{"formula": "cubic RuSi", "sg": "Pm-3m", "case": "K diffusion by exchange with a vacancy, on Si's site, paired with a vacancy of Si", "xc": "r²SCAN", "Bader charge of K (at the transition state) [e]": 0.49, "magnetic moment of K (at the transition state) [μB]": 0, "relaxation volume (at the transition state) [Å³]": 11.5, "shortest K-Ru distance (at the transition state) [Å]": 2.65, "shortest K-Si distance (at the transition state) [Å]": 2.93}
{"formula": "cubic Au", "sg": "Fm-3m", "case": "K diffusion by exchange with a vacancy, on Au's site, paired with a vacancy of Au", "xc": "r²SCAN", "Bader charge of K (at the transition state) [e]": 0.70, "magnetic moment of K (at the transition state) [μB]": 0, "relaxation volume (at the transition state) [Å³]": 7.9, "shortest K-Au distance (at the transition state) [Å]": 2.97}
{"formula": "K atom inserted into amorphous Ru37Ta37N26", "case": "relaxed from the largest voids, mean over sites", "xc": "r²SCAN", "remark": "a learned potential made the glass", "Bader charge of K (at the easiest hop's saddle) [e]": 0.66, "Bader volume of K (at the easiest hop's saddle) [Å³]": 14.5, "magnetic moment of K (at the easiest hop's saddle) [μB]": 0, "distance from K to its nearest atom (at the easiest hop's saddle) [Å]": 2.45}
{"formula": "cubic Ta", "sg": "Im-3m", "case": "K diffusion by exchange with a vacancy, on Ta's site, paired with a vacancy of Ta", "xc": "r²SCAN", "Bader charge of K (in the lowest state) [e]": 0.47, "magnetic moment of K (in the lowest state) [μB]": 0, "relaxation volume (in the lowest state) [Å³]": 1.5, "shortest K-Ta distance (in the lowest state) [Å]": 2.91}
{"formula": "hexagonal WC", "sg": "P-6m2", "case": "K-for-W substitution", "xc": "r²SCAN", "Bader charge of K [e]": 0.55, "magnetic moment of K [μB]": 0.08, "relaxation volume [Å³]": 8.5, "shortest K-C distance [Å]": 2.40, "shortest K-W distance [Å]": 2.84}
{"formula": "K atom inserted into amorphous Ta50C25N25", "case": "relaxed from the largest voids, mean over sites", "xc": "r²SCAN", "remark": "a learned potential made the glass", "Bader charge of K (at rest) [e]": 0.61, "Bader volume of K (at rest) [Å³]": 13.6, "magnetic moment of K (at rest) [μB]": 0, "distance from K to its nearest atom (at rest) [Å]": 2.47}